Compound, Case, Theory, Remark, Result
gaseous Co(dmap)2, dmap: 1-dimethylamino-2-propoxo, PBE0-D3(BJ), -, Co-O distance (centre to ligand) 1.820 Å; Co-N distance (centre to ligand) 1.969 Å; intrinsic atomic orbital charge on the central Co 0.93 e; Bader charge on the central Co 1.05 e
the gas-phase silylation Co(acac)2 + SiH4 → Co(SiH3)(acac) + Hacac, "Hacac: acetylacetone (enol), acac: acetylacetonate", ωB97X-D3(BJ), -, Co-O distance (reacting bond in the first reactant) 1.95 Å; Co-O Mayer bond order (reacting bond in the first reactant) 0.97; Hirshfeld charge on the Co in the first reactant 0.43 e; H-Si distance (reacting bond in the second reactant) 1.48 Å; H-Si Mayer bond order (reacting bond in the second reactant) 0.96
gaseous Co(OAc)2⁺, "triplet, cation of: bis(acetato)cobalt", ωB97X-D3(BJ), -, Co-O distance (center to ligand) 1.863 Å; smallest O-Co-O angle 69 degrees; largest O-Co-O angle 180 degrees
gaseous CoOCl⁻, "quartet, anion of: chlorooxocobalt", ωB97X-D3(BJ), -, Co-O distance 1.659 Å; Co-Cl distance 2.198 Å; Cl-Co-O angle 180 degrees
gas-phase protolysis CoCp2 + CH3OH → Co(CH3O)Cp + CpH, -, ωB97X-D3(BJ), -, Co-O distance (new bond in the first product) 1.77 Å; Co-O Mayer bond order (new bond in the first product) 0.96; Hirshfeld charge on the Co in the first product 0.37 e; H-C distance (new bond in the second product) 1.11 Å; H-C Mayer bond order (new bond in the second product) 0.92
gaseous CoOF2⁺, "triplet, cation of: difluorooxocobalt", ωB97X-D3(BJ), lacks the spin-orbit correction, Co-O distance 2.166 Å; Co-F distance (center to ligand) 1.673 Å; F-Co-F angle 152 degrees; F-Co-O angle 104 degrees
the gas-phase oxygen transfer Co(CO)3 + N2O → CoO(CO)3 + N2, -, ωB97X-D3(BJ), -, Co-O distance (new bond in the first product) 1.65 Å; Co-O Mayer bond order (new bond in the first product) 1.73; Hirshfeld charge on the Co in the first product 0.09 e
gaseous Co(acac)2, acac: acetylacetonate, PBE0-D3(BJ), -, Co-O distance (centre to ligand) 1.932 Å; intrinsic atomic orbital charge on the central Co 1.36 e; Bader charge on the central Co 1.41 e
gas-phase protolysis Co(acac)2 + HCOOH → Co(HCOO)(acac) + Hacac, "Hacac: acetylacetone (enol), acac: acetylacetonate", ωB97X-D3(BJ), -, Co-O distance (new bond in the first product) 2.06 Å; Co-O Mayer bond order (new bond in the first product) 0.93; Hirshfeld charge on the Co in the first product 0.47 e; H-O distance (new bond in the second product) 1.01 Å; H-O Mayer bond order (new bond in the second product) 0.86